Simulation summary

According to RPBE ΔSCF on r2SCAN+rVV10 geometries, a surface Ir atom (bonded to 9 Ir, and to O of the adsorbate; 1.2 Å below the adsorbate-free surface's top heavy atom; one of 2 alike) beside reacted CF3COOH (split into C2F3O2 (on Ir) and H (on O)) on Ir(111) surface with a 1/4 ML (2×2) oxygen overlayer in fcc hollow sites (surface concentration Γ = 0.98 nm⁻²) (remark: its lab check passed, but had no case like this; other products may be lower) has an Ir 4f7/2 BE (vs. EF, one-point calibration to experiment) of 60.58 eV and an Ir 4f7/2 core-level shift with respect to the substrate line of -0.22 eV.